formula & case & theory & remark & reaction energy of filling the O vacancy (negative if favourable) (from ½N2, charge 0 when empty and -1 when filled, Fermi level at the conduction band minimum) [eV] & reaction energy of filling the O vacancy (negative if favourable) (from ½N2, charge +2 when empty and -1 when filled, Fermi level at the conduction band minimum) [eV] \\
\hline
N on O's site in amorphous Ga-Zn oxide (Ga:Zn = 2:1) & at an O site originally bonded to Ga at 1.87 Å, Ga at 1.90 Å, Ga at 1.94 Å & r2SCAN & a learned potential made the glass; not checked against measurements, and a related check on crystals missed; one site in one model & -1.23 & -2.01 \\